HSE12 run on Ni2In-type CaH2 (P63/mmc), started as Cmcm (remark: doubtful: it includes the strain energy of another functional's geometry) finished: energy difference ΔE with respect to the Pnma phase = 62.87 meV atom⁻¹
r2SCAN meta-GGA run on AgTlTe (P-6m2, no. 187) finished: energy difference ΔE with respect to the Pnma phase = 26.61 meV atom⁻¹